compound	symmetry	system	theory	remark	result
monoclinic HfO2	P2_1/c, no. 14	F_i–S_O complex	HSE	S_O–F_i can rearrange into a lower defect	net spin moment (charge +2) 1 μB; net spin moment (charge +1) 0 μB; net spin moment (charge -1) 0 μB
bixbyite In2O3	Ia-3, no. 206	Si_In–Mg_In complex	HSE	the host may rearrange around Mg_In–Si_In(+2)	net spin moment (charge +2) 2 μB